Calculations on a neutral O vacancy defect (site 2 of 4) in O4 V2 Zn1 [R3m, rhombohedral] (28-atom cell, chemical potentials of the pure elements) with PBEsol yield a formation energy of 5.7 eV. With HSE06, we obtain for a neutral O vacancy (site 4 of 8) in MgGeNb2O8 [Cm] (36-atom cell, from the pure elements) a formation energy of 5.8 eV. Calculations on a neutral Te vacancy defect (next to 3 Mg and 1 Zn) in Be1 Mg1 Te4 Zn2 [P3m1, trigonal] (32-atom cell, chemical potentials of the pure elements) with LDA (remark: doubtful: it includes the strain energy of another functional's geometry) yield a formation energy of 3.1 eV. With r2SCAN, we obtain for neutral Se on the P site in copper selenophosphate (Cu3PSe4) [P-43m, cubic] (32-atom cell, chemical potentials of the pure elements) a formation energy of 0.8 eV. With optB88-vdW, we obtain for a neutral Cd vacancy defect (site 1 of 2) in Cd2 Hg2 S5 Zn1 [Cm, monoclinic] (50-atom cell, chemical potentials of the pure elements) (remark: doubtful: it includes the strain energy of another functional's geometry) a formation energy of 3.2 eV. With PBEsol, we obtain for a neutral Zn vacancy defect in Ba4 Mg3 Zn1 [P4/mmm, tetragonal] (32-atom cell, chemical potentials of the pure elements) a formation energy of 0.6 eV. Calculations on a neutral O vacancy defect (site 1 of 3) in Ca1 O6 Pb2 Ru1 [P21/c, monoclinic] (40-atom cell, chemical potentials of the pure elements) with N12 (remark: doubtful: it includes the strain energy of another functional's geometry) yield a formation energy of 2.4 eV. With LDA, we obtain for neutral interstitial N in Au1 Cu2 Mg1 [P4/mmm, tetragonal] (32-atom cell, chemical potentials of the pure elements) (remark: doubtful: it includes the strain energy of another functional's geometry) a formation energy of -0.4 eV. With SevenNet-0 (machine-learned potential), we obtain for neutral Li on the Ge site in Co1 Ge1 Li2 S4 [Pc, monoclinic] (32-atom cell, chemical potentials of the pure elements) a formation energy of 0.6 eV. With vdW-DF3-opt1, we obtain for a neutral C vacancy defect (site 3 of 3) in C8 Ta5 Ti3 [C2/m, monoclinic] (32-atom cell, chemical potentials of the pure elements) (remark: doubtful: it includes the strain energy of another functional's geometry) a formation energy of 0.8 eV. With r2SCAN+SOC, we obtain for the neutral Ca self-interstitial in Au4 Ca3 Sr1 [P4/mmm, tetragonal] (32-atom cell, chemical potentials of the pure elements) (remark: doubtful: it includes the strain energy of another functional's geometry) a formation energy of 2.3 eV. With r2SCAN+SOC, we obtain for a neutral Cu vacancy defect (next to 2 Au, 3 Cu and 5 Sn) in Au1 Cu5 Sn4 [P1, triclinic] (30-atom cell, chemical potentials of the pure elements) (remark: doubtful: it includes the strain energy of another functional's geometry) a formation energy of -0.5 eV. Calculations on a neutral Pd vacancy defect in In4 Ni1 Pd1 [Fmmm, orthorhombic] (24-atom cell, chemical potentials of the pure elements) with PET-OMat-S (machine-learned potential) yield a formation energy of 1.1 eV. With HSE06, we obtain for a neutral Se vacancy defect (site 2 of 2) in Mo4 S1 Se2 Te5 [P3m1, trigonal] (36-atom cell, chemical potentials of the pure elements) (remark: doubtful: it includes the strain energy of another functional's geometry) a formation energy of 3.5 eV. With r2SCAN, we obtain for a neutral Sb vacancy in YCd2SbO6 [R3] (40-atom cell, from the pure elements) a formation energy of 14.1 eV. Calculations on a neutral Cu vacancy defect (site 2 of 3) in copper sesquioxide (Cu2O3) [Cmmm, orthorhombic] (Cu-rich environment, 30 atoms per supercell) with r2SCAN yield a formation energy of 4.3 eV. Calculations on a neutral As vacancy defect (next to 2 Mo, 1 P and 1 W) in As3 Mo2 P5 W2 [Cm, monoclinic] (36-atom cell, chemical potentials of the pure elements) with HSE06 (remark: doubtful: it includes the strain energy of another functional's geometry) yield a formation energy of 3.6 eV. With r2SCAN+D3(BJ)-ATM+SOC, we obtain for neutral As on the P site in Al1 As1 In1 P1 [P-4m2, tetragonal] (32-atom cell, chemical potentials of the pure elements) a formation energy of 0.1 eV. Calculations on neutral In on the Pt site in Ga1 In8 Pt3 [Pm-3m, cubic] (24-atom cell, chemical potentials of the pure elements) with LDA (remark: doubtful: it includes the strain energy of another functional's geometry) yield a formation energy of 1.6 eV. Calculations on a neutral Si vacancy defect in ThCr2Si2-type LaCo2Si2 [I4/mmm, tetragonal] (25-atom cell, chemical potentials of the pure elements) with MACE-MPA-0 (machine-learned potential) yield a formation energy of 3.2 eV. Calculations on neutral Cd on the Zn site in Cd1 In4 O8 Zn1 [R3m, rhombohedral] (56-atom cell, chemical potentials of the pure elements) with vdW-DF3-opt1 (remark: doubtful: it includes the strain energy of another functional's geometry) yield a formation energy of 0.7 eV. With r2SCAN, we obtain for neutral Mo on the Zr site in Hf1 Mo1 N3 Zr1 [P63mc, hexagonal] (48-atom cell, chemical potentials of the pure elements) a formation energy of 2.7 eV. Calculations on neutral S on the Se site in a sheet of Pt2 S3 Se1 (36-atom cell, chemical potentials of the pure elements) with HSE06 yield a formation energy of 0.0 eV. Calculations on neutral P on the Cd site in Ag1 Cd1 La1 P2 [P3m1, trigonal] (30-atom cell, chemical potentials of the pure elements) with SCAN+rVV10 (remark: doubtful: it includes the strain energy of another functional's geometry) yield a formation energy of 2.7 eV.